Computed values

| Formula | Space group | Method | HSE06 hole complexity factor | Smallest principal hole effective mass (HSE06) [m₀] | HSE06-calculated hole mass mh along the highest-mass direction [m₀] | Minimum same-k energy spacing between the topmost valence band and the next near the valence band maximum in HSE06 [eV] | Assured hole Fermi surface complexity factor (HSE06) | Assured hole density-of-states effective mass (HSE06) [m₀] |
|---|---|---|---|---|---|---|---|---|
| chalcopyrite zinc silicon diarsenide | I4̄2d | HSE | 0.9 | 0.29 | 0.43 | 0.04 | 0.9 | 0.34 |
| tetragonal ordered ZnSn₀.₅Si₀.₅P₂ | I4̄ | HSE | 1.7 | 0.55 | 0.57 | 0.03 | 1.7 | 0.78 |